First-principles data

[optPBE-vdW] La3Au2Ag3 intermetallic (P-62m), (10-10)-oriented surface, film 6.4 angstroms in thickness: work function φ = 3.33 eV
[r²SCAN+SOC] MgScPt intermetallic (Pnma), (0 0 1)-oriented surface, film 16.5 angstroms in thickness: work function φ = 3.38 eV
[r2SCAN meta-GGA] TeSe (P212121), (010) surface, 16.4 Å film: work function φ = 4.99 eV
[HSE06 hybrid DFT] Au2Sn3 intermetallic (R-3c), (10-11)-oriented surface, film 11.7 angstroms in thickness: work function φ = 4.45 eV